{"formula": "Fe6SiN2", "sg": "P-31m, No. 162", "case": "pressure: 15 GPa", "xc": "SOGGA", "density of states within about 0.2 eV of the Fermi level [states/eV per atom]": 0.966, "spin polarisation near the Fermi level [%]": -35.65, "largest spin moment on one atom [μB]": 1.266}
{"formula": "C10H12N2O8S2", "sg": "P-1, No. 2", "case": "pressure: 1.5 GPa", "xc": "HSE06+D3(BJ)", "remark": "doubtful: the cell isn't fully relaxed", "theoretical smallest direct gap [eV]": 5.102}
{"formula": "Al2Cd2S2Se3", "sg": "P-3m1, No. 164", "xc": "r2SCAN+D3(BJ)", "theoretical band gap [eV]": 1.19}
{"formula": "Pb4K4As2SbP", "sg": "Cm, No. 8", "xc": "PET-OMat-S (machine-learned potential)", "volume [Å³ per atom]": 35.4}